atomic F adsorbate/TiN(100) (mixed N/Ti termination)
functional: optB88-vdW//rev-vdW-DF2
remark: the same calculation in rev-vdW-DF2 missed its lab check
adsorption energy (negative if bound): -5.56 eV
formation energy (against HF(g) and H2(g)): -1.76 eV

MeOH adsorbed on GaN(0001), with OH on three in four of the top Ga atoms and H2O on the rest, coverage 0.95 per nm², intact
functional: ωB97M-V//r2SCAN+rVV10
remark: not checked against measurements; the slab has an unscreened polarization field; the surface is metastable, as it has a lower form
adsorption energy (negative if bound): -0.70 eV

atomic Cl adsorbed on hydroxylated α-Al2O3(0001), with 15.3 bridging OH per nm², adsorbate loading of 0.73 per nm²
functional: r2SCAN+rVV10
remark: not checked against measurements
adsorption energy (negative if bound): -1.10 eV
adsorption energy (against half a free Cl2 molecule): 0.21 eV

Hf(NEt2)4 adsorbed on hydroxylated monoclinic ZrO2(-111), with 4.5 bridging OH per nm², molecular adsorption, coverage 0.56 nm⁻²
functional: HSE06-D3//r2SCAN+rVV10
remark: not checked against measurements; at best metastable, as a reacted form is lower in r2SCAN+rVV10
adsorption energy (negative if bound): -2.05 eV

EtI adsorbed on Si(100)-(2×1), with one H on each dimer atom, molecular adsorption, coverage 0.85 nm⁻²
functional: ωB97M-V//r2SCAN+rVV10
remark: not checked against measurements
adsorption energy (negative if bound): -0.39 eV

thiophene adsorbed on amorphous Si2N2O with 1.7 NH2, 3.4 OH and 3.4 NH per nm², molecular adsorption, coverage 0.85 nm⁻²
functional: RPBE-D3//r2SCAN+rVV10
remark: not checked against measurements; one small patch, and a learned potential made the glass; the surface is metastable, as it has a lower form
adsorption energy (negative if bound): -0.53 eV

CH$_3$OH on Mo(110) at an initial Cp coverage of 2.3 nm⁻², lateral cell area: 1.75 nm²
functional: optB88-vdW//rev-vdW-DF2
remark: the same calculation in rev-vdW-DF2 missed its lab check on clean surfaces
adsorption energy (negative if bound): -0.81 eV

CF$_2$ adsorbed on α-cristobalite SiO$_2$(101) with 4.9 F per nm², molecular adsorption, coverage 0.61 nm⁻²
functional: r2SCAN+rVV10
remark: not checked against measurements; at best metastable, as a reacted form is lower in r2SCAN+rVV10
adsorption energy (negative if bound): -0.25 eV

NO$_2$(ads) on clean Cu(111), molecular adsorption, coverage 1.14 nm⁻²
functional: r2SCAN+rVV10
remark: this method missed its lab check
adsorption energy (negative if bound): -1.79 eV

HfCl$_4$ on amorphous HfO$_2$ bearing 6.7 nm⁻² F, molecular adsorption, coverage 0.84 nm⁻²
functional: r2SCAN+rVV10
remark: not checked against measurements; one small patch, and a learned potential made the glass; the surface is metastable, as it has a lower form; a bond of the surface opens
adsorption energy (negative if bound): -1.95 eV

atomic I surface species on the Al-terminated (110) face of Al$_3$Ti
functional: r2SCAN+rVV10//rev-vdW-DF2
remark: the same calculation in rev-vdW-DF2 missed its lab check
adsorption energy (negative if bound): -2.75 eV
formation energy (against HI(g) and H2(g)): -1.65 eV

N$_2$O/hydroxylated β-Ga$_2$O$_3$(010) with terminal and bridging OH coverages of 5.8 and 5.8 nm⁻² respectively, molecular adsorption, coverage 0.73 nm⁻²
functional: ωB97M-V//r2SCAN+rVV10
remark: not checked against measurements
adsorption energy (negative if bound): -0.41 eV

BH3 adsorbed on Rh(111) precovered with 7.0 Cl per nm², 1.01 nm² cell
functional: rev-vdW-DF2
remark: this method missed its lab check on clean surfaces
adsorption energy (negative if bound): -1.47 eV
change in adsorption energy from the clean surface (positive if weaker): 1.22 eV

Ru(chd)(CO)3 adsorbed on Ru(0001) precovered with 7.5 NH per nm², 1.59 nm² cell, chd: 1,3-cyclohexadiene
functional: RPBE//rev-vdW-DF2
remark: the same calculation in rev-vdW-DF2 missed its lab check on clean surfaces
adsorption energy (negative if bound): 0.10 eV
change in adsorption energy from the clean surface (positive if weaker): 1.30 eV

SiCl(CH$_3$)$_3$(ads) on Ni(111)
functional: r2SCAN+rVV10//rev-vdW-DF2
remark: the same calculation in rev-vdW-DF2 missed its lab check
adsorption energy (negative if bound): -0.70 eV
formation energy (against CH4(g), SiH4(g), HCl(g) and H2(g)): -1.04 eV

CH$_3$NH$_2$ adsorbed on the N termination of epsilon-TaN(10$\bar{1}$1)
functional: optB88-vdW//rev-vdW-DF2
remark: the same calculation in rev-vdW-DF2 missed its lab check
adsorption energy (negative if bound): -1.93 eV
formation energy (against CH4(g), NH3(g) and H2(g)): -0.91 eV